First-principles data

We ran r2SCAN+rVV10 on the etch step CH3Cl(g) → CH3 (on 2 Cu) + Cl (on 2 Cu) (CH3Cl breaking its C-Cl bond) on clean Cu(110) (1.08 nm² surface cell) (remark: not checked against measurements; a structure isn't fully relaxed) and found that its activation energy from the adsorbed state is 0.66 eV, its energy of the transition state relative to the isolated reactants is 0.05 eV, its reverse reaction barrier is 2.27 eV and its overall activation barrier (maximum energy increase from any state to a subsequent one) is 0.66 eV.

We ran scalar-relativistic PBE0 on a neutral Ru atom interacting with a neutral Cs atom in vacuum (lowest state identified, atoms colliding head-on, vs. initial relative kinetic energy) (remark: not checked against measurements) and found that its r_min at 1 eV is 2.025 Å, its r_min at 3 eV is 1.903 Å, its r_min at 10 eV is 1.714 Å, its r_min at 30 eV is 1.496 Å, its r_min at 100 eV is 1.226 Å and its r_min at 300 eV is 0.978 Å.

When gaseous Mn(OH) (name: hydroxomanganese) is calculated with ωB97M-V//ωB97X-D3(BJ) (remark: the quintet is spin-contaminated, so the true gap may differ much), the electronic energy difference E(quintet) − E(septet) is 0.16 eV.

We ran r²SCAN on a Ru(i) center in cuprite (Cu2O) (remark: the spin is unsure; a lower state may be missing) and found that its number of singly occupied orbitals in the -1 charge state is 1 and its local magnetic moment on the Ru atom in charge state -1, within its PAW sphere is 0.77 Bohr magnetons.

We ran ωB97M-V//ωB97X-D3(BJ) on dissociative attachment (e + AsO → As⁻ + O, gas phase) (remark: not checked against measurements) and found that its thermochemical threshold at 0 K is 4.06 eV.

When [Ca(H3SiO4)(H2O)6]⁺ in aqueous solution (pentagonal bipyramidal, singlet, ligand bound by 1 O, protonated at O ×3; ligand, in any protonation state: silicate) is calculated with B3LYP-D4/C-PCM with 12 explicit outer waters, the average distance between Ca and the ligand's coordinating O is 2.333 Å, the mean Ca–O(aqua) distance is 2.465 Å, the number of H-bonds donated to outer-shell waters is 12 and the count of accepted hydrogen bonds from outer-sphere water is 5.

We ran r2SCAN+rVV10 on HF on mono-H-terminated Si(100)-(2×1), both dimer atoms carrying one H each (non-dissociative adsorption, θ = 0.85 nm⁻²) and found that its sum of the net atomic Bader charges over the adsorbate is -0.05 e and its adsorption-induced vacuum level shift is 0.05 eV.

When a surface Hf atom (bonded to 6 O; 0.9 Å below the adsorbate-free surface's top heavy atom) beside reacted SiMe3Cl (split into C3H9Si (on O) and Cl (on Hf)) on clean monoclinic HfO2(001) slab (surface coverage 0.95 nm⁻²) is calculated with HSE06 ΔSCF on r2SCAN+rVV10 geometries (remark: its lab check passed, but had no case like this; the surface is metastable, as it has a lower form; its calibration, in a metal, may not carry over; other products may be lower; less sure for a transition metal in a compound), the binding energy E_b of the hafnium 4f7/2 level with respect to the vacuum level of the surface without adsorbates (calibrated to one measured line) is 22.12 eV.

When the N(O)-V(O) complex in alpha-Al2O3 (charge +2, spin 1/2, about C1 symmetry, nucleus: Al with 5 O at 1.86 to 1.97 Å and 1 N at 2.00 Å, 2.0 Å from the atom with the most spin) is calculated with DD-PBE0 on HSE06 geometries, the ²⁷Al quadrupolar coupling constant is -1.75 MHz and the spin density integrated over the atom's Voronoi cell is 0.006 electrons.

When the gas-phase dissociative electron attachment e⁻ + iPr → CMe2⁻ + H (parent molecule: isopropyl radical) is calculated with CCSD(T)//ωB97X-D3(BJ) (remark: not checked against measurements), the thermochemical threshold at 0 K is 4.07 eV.

We ran r2SCAN-D4/SMD//B3LYP-D4 on the aqueous oxidation of the In-P bond of In(OH)2(H2O)-PH2 (a cluster model of InP) by Cl2 (3 further explicit waters, etchant at 1 mol/L, multistep oxidation) (remark: this method missed its lab check; rough, as its top isn't a saddle; the metal has fewer neighbors than in many solids, so may react far more easily than its film; the metal may hold too few waters; ωB97M-V's barriers on metals are below measured ones) and found that its maximum Gibbs energy rise from the reactants or any minimum to a later transition state at 25 °C is 13.9 kJ mol⁻¹ and its lg(k/s⁻¹) per bond from Eyring theory at 25 °C and c(etchant) = 1 mol/L is 10.4.

When an adlayer of atomic N on N-terminated ε-TaN(10-11) (surface cell area 1.12 nm²) is calculated with r2SCAN+rVV10//rev-vdW-DF2 (remark: not checked against measurements; the surface itself rearranges; at best metastable in rev-vdW-DF2; a forced packing, past saturation; may be far too high, as forms that rebuild the surface were set aside), the E_form per adsorbate (mean, 12.5 nm⁻², N2(g) reference) is 0.95 eV.